First-principles data

According to HSE12s, a sheet of Mo2S2SeTe (+2.4% biaxial strain in its plane) (remark: doubtful) has a harmonic mean of the directional hole effective masses of 2.638 m₀.

According to r2SCAN+rVV10, C26H26S2 [P-1] (at 3 GPa) (remark: doubtful) has a harmonic mean of the directional hole effective masses of 1.236 m₀.